Computed values

compound & system & functional & remark & out-of-plane IR intensity per cell [km/mol] \\
\hline
amorphous HfO2 with a surface OH density of 6.7 nm⁻² & band of the rock of CH3 bonded to Si (the 3rd highest in wavenumber of 3 such; one mode per cell) at the reacting site after the step O-H* + SiMe3(NMe2) → O-SiMe3* + HNMe2, supercell cross-section 1.2 nm² & r2SCAN+rVV10 & not checked against measurements; one small patch, and a learned potential made the glass; the product may have lower forms & 0.0 \\
(101) surface of α-cristobalite SiO2 with 4.9 Q³ silanols/nm² & band of the C-H stretch of CH bonded to two C and Ru (4 modes per cell) at the reacting site before the step O-Ru(EtCp)* + N2H4 → O-Ru(NHNH2)* + EtCpH (earlier: Ru(EtCp)(dmpd) binds at O-H and loses dmpd as Hdmpd; dmpd = 2,4-dimethylpentadienyl), supercell cross-section 1.6 nm² & rev-vdW-DF2 & not checked against measurements & 3.1 \\
Ge(100)-(2×1):H,OH (one of each per dimer, OH at the same end of every dimer in a row) & band of the antisymmetric C-H stretch of CH3 bonded to Si (6 modes per cell) at the reacting site after the step O-H* + SiMe3(NMe2) → O-SiMe3* + HNMe2, supercell cross-section 1.3 nm² & r2SCAN+rVV10 & not checked against measurements; the product may have lower forms & 21 \\
bare Mo(110) surface & band of the antisymmetric C-H stretch of CH3 bonded to C (6 modes per cell) at the reacting site after the step SiH3(NiPr2) → SiH3* + NiPr2*, supercell cross-section 1.1 nm² & GGA-PBEsol & not checked against measurements; the product may have lower forms & 6.5 \\